Simulation summary

BeS2Zn (space group P-4m2) by DFT-PBEsol => bulk modulus 87 GPa
half-Heusler LuNiSb (space group F-43m) by PET-OMAD-S (machine-learned potential) => bulk modulus 107 GPa
bcc V, +0.75% biaxial strain parallel to (110) by DFT-PBEsol => ρ(300 K) 24.3 μΩ·cm; vs experiment: unstrained V (Im-3m): resistivity 20 μΩ cm (293 K)
NiPd3Sb4Sc4 (space group P-43m) by DFT (LDA) => calculated electronic band gap 0.18 eV